First-principles data

Pb5STe4 (space group R-3m) | r2SCAN | enthalpy of formation -0.5 eV atom⁻¹
rhombohedral PdAuSn6 (space group R-3, #148) | PBEsol | volume 24 A^3/atom